Simulation summary

- YPd₃ [Pm3̄m], at the lattice parameters of YAl₃: PET-OMat-S (machine-learned potential) shear modulus (Hill average) 33.95 GPa, Young's modulus (Hill average) 88.52 GPa, elastic constant C11 108.8 GPa, elastic constant C12 58.25 GPa, elastic constant C44 41.34 GPa, Poisson's ratio (Hill average) 0.304
- rock-salt LaP [Fm-3m]: AM05 shear modulus (Hill average) 45.99 GPa, Young's modulus (Hill average) 114.8 GPa, elastic constant C11 176.2 GPa, elastic constant C12 25.95 GPa, elastic constant C44 32.74 GPa, Poisson's ratio (Hill average) 0.248
- L12 ScGa3 [Pm-3m]: DFT (r2SCAN) shear modulus (Hill average) 42.46 GPa, Young's modulus (Hill average) 108.4 GPa, elastic constant C11 146.5 GPa, elastic constant C12 47.66 GPa, elastic constant C44 38.36 GPa, Poisson's ratio (Hill average) 0.276
- Sn₃N₄ [I4̄3d]: MACE-MPA-0 (machine-learned potential) shear modulus (Hill average) 39.65 GPa, Young's modulus (Hill average) 106.3 GPa, elastic constant C11 136.0 GPa, elastic constant C12 98.89 GPa, elastic constant C44 65.50 GPa, Poisson's ratio (Hill average) 0.341; vs experimental value: Sn3N4 (γ, spinel, Fd-3m): shear modulus = 64 GPa (nanoindentation)
- In2GaAlSb4 [Cm]: DFT (PBEsol) (remark: doubtful) shear modulus (Hill average) 22.29 GPa, Young's modulus (Hill average) 57.58 GPa, Poisson's ratio (Hill average) 0.292, Vickers hardness (empirical estimate) 3.365 GPa, longitudinal speed of sound in a polycrystal 3.775 km/s, transverse speed of sound in a polycrystal 2.047 km/s
- Ni₆InSn [P4/mmm]: MACE-MPA-0 (machine-learned potential) shear modulus (Hill average) 75.15 GPa, Young's modulus (Hill average) 195.0 GPa, elastic constant C11 228.0 GPa, elastic constant C12 128.3 GPa, elastic constant C13 126.6 GPa, elastic constant C33 225.9 GPa
- TaV₅CN₅ [P3m1]: PET-OMAD-S (machine-learned potential) shear modulus (Hill average) 149.8 GPa, Young's modulus (Hill average) 383.1 GPa, elastic constant C11 464.2 GPa, elastic constant C12 177.9 GPa, elastic constant C13 214.2 GPa, elastic constant C33 459.6 GPa
- TiMoN₂ [P6̄m2]: PET-OMat-S (machine-learned potential) shear modulus (Hill average) 159.2 GPa, Young's modulus (Hill average) 404.2 GPa, elastic constant C11 508.0 GPa, elastic constant C12 181.7 GPa, elastic constant C13 172.7 GPa, elastic constant C33 559.6 GPa
- CoIrCuAl [I4̄m2]: SevenNet-l3i5 (machine-learned potential) shear modulus (Hill average) 42.55 GPa, Young's modulus (Hill average) 119.2 GPa, elastic constant C11 238.1 GPa, elastic constant C12 228.5 GPa, elastic constant C13 159.9 GPa, elastic constant C33 244.3 GPa
- Sc₃InN₄ [R3̄m]: DFT (r2SCAN) shear modulus (Hill average) 137.2 GPa, Young's modulus (Hill average) 336.3 GPa, elastic constant C11 414.3 GPa, elastic constant C12 107.2 GPa, elastic constant C13 96.79 GPa
- Sb2SSeTe [R3m]: PET-OMAD-S+D3(BJ) (machine-learned potential) shear modulus (Hill average) 21.73 GPa, Young's modulus (Hill average) 55.13 GPa, elastic constant C11 68.74 GPa, elastic constant C12 19.21 GPa, elastic constant C13 30.92 GPa, elastic constant C33 57.31 GPa
- ZnIn₂SiO₆ [P6̄m2]: MACE-MPA-0 (machine-learned potential) shear modulus (Hill average) 31.20 GPa, Young's modulus (Hill average) 83.43 GPa, elastic constant C11 194.9 GPa, elastic constant C12 150.5 GPa, elastic constant C13 60.00 GPa, elastic constant C33 60.58 GPa